Cd2Br3Cl3 (space group C2) | WC (remark: doubtful: it includes the strain energy of another functional's geometry) | energy of mixing from CdBr3 and CdCl3 in the C2 structure: -14.74 meV/atom